Simulation summary

rev-vdW-DF2 on r²SCAN+rVV10 geometries run on Ta2O5 (amorphous), one Ne atom, deepest energy well in a single cell, centered 2.55 Å from the closest atom of the undisturbed matrix, with a closest contact of 2.63 Å between Ne and O (remark: not checked against measurements; a learned potential made the glass) finished: solution energy (from the free gas, negative if bound) = 0.05 eV
DD-PBE0 on r²SCAN geometries run on Co interstitial in a-Hf2Si2O5N2, charge state +2, EF at midgap, averaged over the lowest-energy site of each cell (remark: not checked against measurements; a learned potential made the glass) finished: solution energy (against a free Co atom) = -3.14 eV
PBEsol on rescaled r²SCAN geometries run on tetragonal Ti2N [P4_2/mnm, No. 136], one Cl atom captured by the N monovacancy, Cl coordinated by 6 Ti, vacancy formation energy included, Cl referenced to Cl2 gas and removed N to elemental N (remark: not checked against measurements) finished: solution energy (without zero-point energy) = 3.99 eV, solution energy (with zero-point energy from r2SCAN) = 4.05 eV
RPBE on r²SCAN geometries run on La interstitial in a-Mo2C, largest-void insertion with ionic relaxation, mean of the per-site values (remark: not checked against measurements; a learned potential made the glass) finished: solution energy (against bulk La) = 1.80 eV
RPBE on rescaled r²SCAN geometries run on cubic PtAl2 [Fm-3m, No. 225], one S atom captured by the Al monovacancy, S adjacent to 4 Pt and 6 Al, including the cost of creating the vacancy, H2S as S source with H2 as by-product, elemental reservoir for the removed Al (remark: not checked against measurements) finished: solution energy (without zero-point energy) = 1.84 eV, solution energy (with zero-point energy from r2SCAN) = 1.74 eV
RPBE on r²SCAN geometries run on tetragonal IrO2 [P4_2/mnm, No. 136], bismuth-for-oxygen substitution, element-rich limits at μi = μi(pure element) or where a vacancy formation energy reaches zero, other compounds neglected (remark: not checked against measurements) finished: solution energy (Ir-rich, Bi from bulk Bi) = 7.07 eV, solution energy (O-rich, Bi from bulk Bi) = 7.99 eV
r²SCAN run on Ga interstitial in a-WSi2, largest-void insertion with ionic relaxation, mean of the per-site values (remark: not checked against measurements; a learned potential made the glass) finished: solution energy (against bulk Ga) = 0.59 eV
PBEsol on r²SCAN geometries run on cubic TiN [Fm-3m, No. 225], yttrium-for-titanium substitution, element-rich limits at μi = μi(pure element) or where a vacancy formation energy reaches zero, other compounds neglected (remark: not checked against measurements) finished: solution energy (Ti-rich, Y from bulk Y) = 0.58 eV, solution energy (N-rich, Y from bulk Y) = -1.96 eV
PBEsol on r²SCAN geometries run on Ru interstitial in a-La2O3, charge state +3, EF at midgap, averaged over the lowest-energy site of each cell (remark: not checked against measurements; a learned potential made the glass; the glass settled further in some cells; this method may prefer other sites) finished: solution energy (against bulk Ru) = 1.56 eV
RPBE on r²SCAN geometries run on cubic OsAl [Pm-3m, No. 221], yttrium-for-aluminum substitution, element-rich limits at μi = μi(pure element) or where a vacancy formation energy reaches zero, other compounds neglected (remark: not checked against measurements) finished: solution energy (Os-rich, Y from bulk Y) = 1.26 eV, solution energy (Al-rich, Y from bulk Y) = 1.98 eV
r²SCAN+rVV10 on rescaled r²SCAN geometries run on hexagonal Ti [P6_3/mmc, No. 194], sulfur interstitial defect, most favorable site, S 6-fold coordinated to Ti, μ_S referenced to H2S consumed and H2 formed (remark: not checked against measurements) finished: solution energy (without zero-point energy) = -2.02 eV, solution energy (with zero-point energy from r2SCAN) = -2.08 eV
PBEsol on r²SCAN geometries run on orthorhombic RhSi [Pnma, No. 62], indium-for-silicon substitution (remark: not checked against measurements) finished: solution energy (against bulk In and bulk Si) = 2.05 eV
RPBE on r²SCAN geometries run on TaN [P-62m], Sn on Ta's site, the lowest of the inequivalent sites, rich limits set by the pure elements or spontaneous vacancies, ignoring other compounds (remark: not checked against measurements; may not be converged with the cell's size) finished: solution energy (Ta-rich, Sn from bulk Sn) = 3.87 eV, solution energy (N-rich, Sn from bulk Sn) = 1.91 eV
PBEsol on r²SCAN geometries run on cubic RuSi [Pm-3m, No. 221], sodium-for-silicon substitution, element-rich limits at μi = μi(pure element) or where a vacancy formation energy reaches zero, other compounds neglected (remark: not checked against measurements; may not be converged with the cell's size) finished: solution energy (Ru-rich, Na from bulk Na) = 0.87 eV, solution energy (Si-rich, Na from bulk Na) = 1.79 eV
PBEsol on r²SCAN geometries run on tetragonal Ta4N5 [I4/m, No. 87], germanium interstitial defect (remark: not checked against measurements) finished: solution energy (against bulk Ge) = 4.30 eV
optB86b-vdW on r²SCAN geometries run on hexagonal WC [P-6m2, No. 187], cadmium interstitial defect (remark: not checked against measurements; it pushes an atom of C off its site) finished: solution energy (against bulk Cd) = 14.20 eV
RPBE on r²SCAN geometries run on cubic RuAl [Pm-3m, No. 221], rhenium-for-aluminum substitution, element-rich limits at μi = μi(pure element) or where a vacancy formation energy reaches zero, other compounds neglected (remark: not checked against measurements) finished: solution energy (Ru-rich, Re from bulk Re) = -0.31 eV, solution energy (Al-rich, Re from bulk Re) = 0.95 eV
optB86b-vdW on r²SCAN geometries run on tetragonal TiAlN2 [I4_1/amd, No. 141], iron-for-aluminum substitution, atomically ordered alloy (remark: not checked against measurements) finished: solution energy (against bulk Fe and bulk Al) = 2.11 eV
PBEsol on r²SCAN geometries run on an extra Sb atom in hydrogenated amorphous silicon carbide (SiC:H) with 42% H, charge 0, mean over cells' lowest sites (remark: not checked against measurements; the glass is a bond-switching model) finished: solution energy (against bulk Sb) = 1.78 eV, solution energy (against a free Sb atom) = -1.32 eV
HSE06 on r²SCAN geometries run on Ni interstitial in a-LaAlO3, charge state +1, EF at midgap, averaged over the lowest-energy site of each cell (remark: not checked against measurements; a learned potential made the glass) finished: solution energy (against a free Ni atom) = -2.95 eV
optB86b-vdW on r²SCAN geometries run on hexagonal Hf [P6_3/mmc, No. 194], substitutional manganese (remark: not checked against measurements) finished: solution energy (against bulk Mn) = 0.73 eV
r²SCAN run on hexagonal TaSi2 [P6_222, No. 180], tin-for-silicon substitution (remark: not checked against measurements) finished: solution energy (against bulk Sn and bulk Si) = 1.72 eV
RPBE on r²SCAN geometries run on cubic NiAl [Pm-3m, No. 221], osmium-for-nickel substitution (remark: not checked against measurements) finished: solution energy (against bulk Os and bulk Ni) = 0.56 eV
optB86b-vdW on r²SCAN geometries run on cubic NbC [Fm-3m, No. 225], lanthanum-for-niobium substitution, element-rich limits at μi = μi(pure element) or where a vacancy formation energy reaches zero, other compounds neglected (remark: not checked against measurements; may not be converged with the cell's size) finished: solution energy (Nb-rich, La from bulk La) = 2.73 eV, solution energy (C-rich, La from bulk La) = 2.60 eV